## amorphous In-Zn oxide (In:Zn = 1:3), Zn atom (bonded to 5 O; 3.84 Å from the defect) at interstitial H (charge -1; as H on metal; nearest metals Zn at 1.7 Å, Zn at 1.7 Å, Zn at 2.5 Å, Zn at 2.7 Å and Zn at 2.8 Å)
r²SCAN results
remark: not checked against measurements; a learned potential made the glass; usually not the lowest form at this charge; without the cell's charged background, about 0.2 eV higher per unit of positive charge; with the core hole its sign may differ
initial-state Zn 1s binding-energy shift (relative to its element's mean in the defect-free film): -0.11 eV
initial-state Zn 1s binding-energy shift (relative to the same atom without the defect): -0.14 eV

## molybdenum sulfide (MoS2), Mo knock-on, 2H polytype, bonded to 6 S, 150-atom cell at 0 K, at r2SCAN+rVV10's lattice, kicked about 3° off the line of one of its bonds, towards that neighbour, 3° from pointing at a bonded neighbour, 130° from the c axis, on a line that passes 0.1 Å from the S atom 2.4 Å ahead
r2SCAN molecular dynamics results
farthest excursion of the struck atom (after a recoil of 6.91 eV): 0.77 Å
farthest excursion of the struck atom (after a recoil of 9.95 eV): 0.95 Å
farthest excursion of the struck atom (after a recoil of 11.9 eV): 1.08 Å
farthest excursion of the struck atom (after a recoil of 14.3 eV): 1.35 Å
farthest excursion of the struck atom (after a recoil of 15.7 eV): 2.04 Å
farthest excursion of the struck atom (after a recoil of 17.2 eV): 2.46 Å

## Ti on the Ni site at the (110) twin boundary in MnP-type NiSi, solute coverage of one atom per 0.68 nm²
r²SCAN results
remark: not checked against measurements; the fracture surfaces are metastable
Rice-Wang change in the work of separation per solute atom (negative if embrittling) (solute left where the cleavage finds it): -0.12 eV
change in the work of separation per area (solute left where the cleavage finds it): -0.03 J/m²
free-surface segregation energy from a substitutional site in bulk NiSi (negative if bound) (solute left where the cleavage finds it): -0.83 eV

## CH2CC on Ni(111)
optB88-vdW//rev-vdW-DF2 results
remark: the same calculation in rev-vdW-DF2 missed its lab check
formation energy (against CH4(g) and H2(g)): 3.72 eV

## borosilicate glass B-O scission by H2PO4⁻ (aqueous, cluster model B(OH)2-OSi(OH)3), explicit solvation by 3 further H2O, 1 mol dm⁻³ etchant, by an associative mechanism
ωB97M-V/SMD//B3LYP-D4 results
remark: this method missed its lab check
Gibbs energy of the reactant complex relative to the separated reactants (25 °C): -3.3 kJ/mol
Gibbs energy of the first transition state relative to the separated reactants (B-O forms, 25 °C): 19.9 kJ/mol
Gibbs energy of the first intermediate relative to the separated reactants (adduct, 25 °C): 8.0 kJ/mol
Gibbs energy of the second intermediate relative to the separated reactants (adduct, 25 °C): 33.8 kJ/mol
Gibbs energy of the product complex relative to the separated reactants (25 °C): 6.7 kJ/mol

## In-site Na in free-standing InSe single layer
dielectric-dependent range-separated hybrid r2SCAN results
remark: such values missed their lab check
transition level above valence band (-1/-2): 2.74 eV
transition level below conduction band (-1/-2): 0.44 eV
transition level relative to the vacuum level (-1/-2): -4.20 eV

## the reaction SiBr2(CH3)2* → SiBr(CH3)2* + Br* on Mo(110)
harmonic transition-state theory on r2SCAN+rVV10//rev-vdW-DF2 results
remark: the same calculation in rev-vdW-DF2 missed its lab check on barriers; the barrier may be too low, as DFT didn't follow the whole path
log10 of the forward rate constant in s⁻¹ (200 °C): 10.5
log10 of the forward rate constant in s⁻¹ (300 °C): 10.9
log10 of the forward rate constant in s⁻¹ (400 °C): 11.1
log10 of the backward rate constant in s⁻¹ (300 °C, per site at unit coverages): 8.2
log10 of the reaction probability per collision from the gas (300 °C): 0.0

## zinc-blende SiC, Sn incorporated on the Si sublattice (Sn(Si)), charge state 0, 1×10²⁰ defects per cm³
HSE06 (partly with r2SCAN force constants) + T-matrix and Boltzmann transport results
remark: the same calculation in r2SCAN missed its lab check; from a small supercell, whose images affect the defect strongly
mean phonon-defect scattering rate from the mass change alone (2 THz): 0.89 ns⁻¹
mean phonon-defect scattering rate from the mass change alone (3 THz): 7.1 ns⁻¹
mean phonon-defect scattering rate from the mass change alone (4 THz): 52 ns⁻¹
mean phonon-defect scattering rate from the mass change alone (6 THz): 320 ns⁻¹
mean phonon-defect scattering rate from the mass change alone (8 THz): 82 ns⁻¹
mean phonon-defect scattering rate from the mass change alone (12 THz): 59 ns⁻¹

## amorphous In-Ga-Zn-O (In:Ga:Zn = 5:1:6), O atom (bonded to 2 In and 2 Zn; 2.27 Å from the defect) at interstitial H (charge +1; as a hydroxyl; nearest metals Zn at 2.3 Å, In at 2.4 Å, In at 2.5 Å, Zn at 2.6 Å and In at 3.0 Å)
LAK on r2SCAN geometries results
remark: such values missed their lab check; a learned potential made the glass
quadrupole coupling C_Q of ¹⁷O: 0.97 MHz

## Hf on Mo's site in free-standing monolayer 2H-MoSe2
HSE results
remark: a lower bound, as the guest's own compounds aren't counted; not checked against measurements
formation energy when neutral (Mo-rich, with Hf from hcp Hf): -0.43 eV
formation energy when neutral (Se-rich, with Hf from hcp Hf): -2.74 eV

## amorphous In-Ga oxide (In:Ga = 1:5), In atom (neighbours O at 2.06, 2.10, 2.18, 2.20, 2.28 and 2.41 Å; nearest metal Ga at 2.96 Å; 4.02 Å from the defect) at an O vacancy (charge +1; the missing O was bonded to 3 Ga; nearest metals Ga at 1.7 Å, Ga at 1.9 Å, Ga at 2.2 Å, Ga at 3.4 Å and Ga at 3.5 Å)
LAK on r2SCAN geometries results
remark: a learned potential made the glass; this form is never the stable one in HSE06
net s spin on the atom (in its PAW sphere): 0.002 electrons
net p spin on the atom (in its PAW sphere): 0.002 electrons
net d spin on the atom (in its PAW sphere): 0.001 electrons

## the reaction Co(CO)(NO)* → Co(CO)* + NO* on Co/Si-terminated CoSi(100)
RPBE//rev-vdW-DF2 results
remark: an earlier saddle may be higher
activation barrier from the adsorbed reactant: 0.76 eV